Computed values

HSE06 hybrid DFT gives K2CuVS4 (Fddd) a high-frequency dielectric constant of 4.54, a n of 2.13, a birefringence δ of 0.417, a normal-incidence reflectance below the band gap of 0.130 and an electronic polarizability of 24.7 Å³ per formula unit.

HSE06 with spin–orbit coupling gives Ag1 O1 P1 Th1 (P4/nmm) a relaxation-time-normalized electrical conductivity of the undoped crystal parallel to the a axis at 300 K of 0.0035 ×10¹⁸ per Ω m s, a relaxation-time-normalized electrical conductivity of the undoped crystal parallel to the a axis at 600 K of 0.17 ×10¹⁸ per Ω m s, a relaxation-time-normalized electrical conductivity of the undoped crystal parallel to the a axis at 900 K of 0.79 ×10¹⁸ per Ω m s, an intrinsic c-axis conductivity per unit relaxation time (σc/τ) at T = 300 K of 0.00079 ×10¹⁸ per Ω m s, an intrinsic c-axis conductivity per unit relaxation time (σc/τ) at T = 600 K of 0.039 ×10¹⁸ per Ω m s and an intrinsic c-axis conductivity per unit relaxation time (σc/τ) at T = 900 K of 0.18 ×10¹⁸ per Ω m s.

r2SCAN+rVV10 predicts that As4 Ba2 Ga2 Sr1 (C2/m) (for T = 600 K) has a 3rd-order/2nd-order force ratio in percent for thermal displacements with classical statistics of 30, a percentage share of four-phonon interactions in the scattering of heat-conducting phonons of 10 and a percentage of κ_lat carried by phonon coherences of 15.

r2SCAN with spin–orbit coupling predicts that electrons in the conduction band of Ca2 Sr1 Te3 (Immm) has a Seebeck coefficient (1e+18 cm⁻³ doping, 900 K) of -628 μV/K, a Seebeck coefficient (1e+19 cm⁻³ doping, 900 K) of -430 μV/K, a Seebeck coefficient (1e+20 cm⁻³ doping, 900 K) of -238 μV/K and a Seebeck coefficient (1e+21 cm⁻³ doping, 900 K) of -85 μV/K.